DFT results

[r²SCAN+D3(BJ)] monoclinic SnHf2S4Se2 (Cm), freestanding sheet, 1 layer: conduction-band effective mass = 0.49 m0